Within DFT-r2SCAN, MnGa₂S₂O₂ (C2, #5) (remark: not the ground state) is found to have a formation energy from the elements of -1.42 eV per atom.